Computed values

Task: estimate the r2SCAN molecular dynamics result for the recoil ejection of MoCl from the surface of initially bare Mo(100), then modified (added Cl: 1.3 per nm²) (kick along the outward normal to the group MoCl as a whole with ligands that it shared with its neighbours, which has 9 Mo-Mo and 1 Cl-Mo bonds to the surface and whose Mo lies 2.11 Å below the highest atom, 0.79 nm² cell at 0 K, one trajectory after a recoil of 8.232 eV).
Answer: E_kin,⊥(MoCl) at t = 171.19 fs 0.87 eV, E_kin,⊥(MoCl) at t = 220.31 fs 0.51 eV and E_kin,⊥(MoCl) at t = 287.29 fs 0.33 eV